Computed values

Task: estimate the DFT (PBEsol) result for the band of the rock of NH2 bonded to Si (4 modes per cell) at the reacting site before the step N-H* + MoO2Cl2 → N-MoO2Cl* + HCl on NH2/H-terminated Si(100)-(2×1) (one of each per dimer, all NH2 on the same side of the dimer row) (supercell cross-section 1.2 nm²) (remark: not checked against measurements; rough, from few k-points).
Answer: in-plane infrared intensity I_x + I_y per cell 380 km/mol

Q: What does rev-vdW-DF2 give for the band of the Si-O stretch of OH bonded to Si (mixed with the motion of the slab's own bonds; bend of OH bonded to Si; one mode per cell) at the reacting site before the step O-HfCl3* + NH3 → O-HfCl2(NH2)* + HCl (earlier: HfCl4 binds at O-H and loses Cl as HCl) on α-cristobalite SiO2(101) with 4.9 single silanols per nm² (1.6 nm² cell) (remark: not checked against measurements)?
A: The absolute IR intensity A per cell (E-field perpendicular to the surface) is 1.2 km/mol.